First-principles data

With HSE03, we obtain for AlPd4Ti3 (Pmma, orthorhombic) a density of states within about 0.4 eV of the Fermi level of 0.562 states/eV per atom, a spin polarisation near the Fermi level of 27.80 % and a largest spin moment on one atom of 1.002 μB.